{"formula": "AlGa2Ta", "sg": "I4/mmm", "xc": "HSE", "DOS within ~0.2 eV of E_F [states/eV per atom]": 0.117}